Within r2SCAN shifted to the HSE06 gap, CaAl12O19 (calcium aluminum oxide) (P6_3mc, #186) is found to have a refractive index at 589 nm (E ⊥ c) of 1.73 and a refractive index n in the crystallographic c direction at λ = 589 nm of 1.72. Experimentally, CaAl12O19 (P63/mmc) has a refractive index of 1.758 (single crystal, at 589 nm, along c, about 3 wt% Ti, Fe, Si, Mg oxide impurities). Experimentally, CaAl12O19 (hexagonal, P63/mmc) has a refractive index of 1.757 (at 589 nm, in the basal plane).

Within r2SCAN shifted to the HSE06 gap, RbPb2Ta3O10 (rubidium lead tantalum oxide) (P4/mmm, #123) is found to have a refractive index at 589 nm (E ⊥ c) of 2.19 and a refractive index n in the crystallographic c direction at λ = 589 nm of 2.20.

Within r2SCAN shifted to the HSE06 gap, ordered Ba0.5Ca0.5F2 (P4/mmm, #123) is found to have a refractive index at 589 nm (E ⊥ c) of 1.50 and a refractive index n in the crystallographic c direction at λ = 589 nm of 1.51.

Within r2SCAN shifted to the HSE06 gap, CeAgOTe (P4/nmm, #129) is found to have a refractive index at 589 nm (E ⊥ c) of 2.71 and a refractive index n in the crystallographic c direction at λ = 589 nm of 2.80.

Within r2SCAN+rVV10 shifted to the HSE06 gap, Rb2Tm2ZrS6 (rubidium thulium zirconium sulfide) (C2/m, #12) is found to have a refractive index along c* at a wavelength of 589 nm of 2.22, an index of refraction for a-polarized light (589 nm) of 2.44 and a nb(589 nm) of 2.44.

MgB2C2 (Pnnm) was studied in r2SCAN shifted to the HSE06 gap, where its index of refraction for a-polarized light (589 nm) equals 3.27, its nb(589 nm) equals 2.55 and its refractive index n in the crystallographic c direction at λ = 589 nm equals 3.02.

Ce3PuN6 (cerium plutonium nitride) (P-1, #2) was studied in r2SCAN shifted to the HSE06 gap, where its index of refraction at 589 nm for light polarized 48° from the c-axis equals 3.46, its n(589 nm) at 41° from the b axis equals 3.76 and its refractive index at 589 nm for light polarized at 31° to a equals 3.84.

MgMnHfS4 (magnesium manganese hafnium sulfide) (Imma, #74) was studied in r2SCAN shifted to the HSE06 gap, where its index of refraction for a-polarized light (589 nm) equals 2.60, its nb(589 nm) equals 2.75 and its refractive index n in the crystallographic c direction at λ = 589 nm equals 2.80.